At the HSE06 level, iron replacing hafnium in HfZrO4 (Pc, no. 7) (polar orthorhombic phase, Hf and Zr in alternate (001) planes, charge 0, spin 3, about C1 symmetry, nucleus: Zr with 7 O at 2.02 to 2.29 Å, 3.69 Å from the atom with the most spin) (remark: hardly checked against measurements for such a metal; a lower, rearranged state exists; the isotropic part is numerically unsure by about 3 MHz; the isotropic part lacks core polarization) shows a smallest-magnitude principal value of the ⁹¹Zr hyperfine tensor of -1.08 MHz, an A(⁹¹Zr) principal value (middle in magnitude) of -1.37 MHz and a ⁹¹Zr hyperfine interaction tensor eigenvalue of greatest magnitude of -2.01 MHz.
At the HSE06 level, Al on Zr's site in monoclinic ZrO2 (P21/c) (charge 0, spin 1/2, about C1 symmetry, nucleus: Zr with 7 O at 2.05 to 2.32 Å, 2.32 Å from the atom with the most spin) (remark: a lower, rearranged state exists; the isotropic part is numerically unsure by about 3 MHz; the isotropic part lacks core polarization) shows a smallest-magnitude principal value of the ⁹¹Zr hyperfine tensor of 7.82 MHz, an A(⁹¹Zr) principal value (middle in magnitude) of 8.31 MHz and a ⁹¹Zr hyperfine interaction tensor eigenvalue of greatest magnitude of 9.76 MHz.
At the HSE06 level, a silicon-site vacancy in zircon (ZrSiO4) (charge -1, spin 1/2, about C1 symmetry, nucleus: Zr with 8 O at 1.98 to 2.39 Å, 3.21 Å from the atom with the most spin) (remark: the state is in doubt; the isotropic part is numerically unsure by about 3 MHz; the isotropic part lacks core polarization) shows a smallest-magnitude principal value of the ⁹¹Zr hyperfine tensor of 3.26 MHz, an A(⁹¹Zr) principal value (middle in magnitude) of 3.43 MHz and a ⁹¹Zr hyperfine interaction tensor eigenvalue of greatest magnitude of 3.73 MHz.